- I4/mmm Ba2ZrS4(001)/Fm-3m potassium iodide (100) junction: r2SCAN+rVV10 with HSE06 band edges valence band lineup (Ba2ZrS4 measured from KI) 1.19 eV, conduction band lineup (Ba2ZrS4 measured from KI) -2.16 eV
- R-3 calcium hexafluoroplatinate (01-12)/Pca2_1 hafnium oxide (210) junction: r2SCAN+rVV10 with HSE06 band edges valence band lineup (CaPtF6 measured from HfO2) -1.09 eV, conduction band lineup (CaPtF6 measured from HfO2) -2.48 eV
- P6_3/mmc InGaO3(11-20)/I-42d silver gallium selenide (101) junction: r2SCAN+rVV10 with HSE06 band edges valence band lineup (InGaO3 measured from AgGaSe2) -2.18 eV, conduction band lineup (InGaO3 measured from AgGaSe2) -0.274 eV
- R-3m NaScO2(0001)/Pnma neodymium orthoborate (011) junction: r2SCAN+rVV10 with HSE06 band edges (remark: 4f levels left out) valence band lineup (NaScO2 measured from NdBO3) -0.121 eV, conduction band lineup (NaScO2 measured from NdBO3) -0.756 eV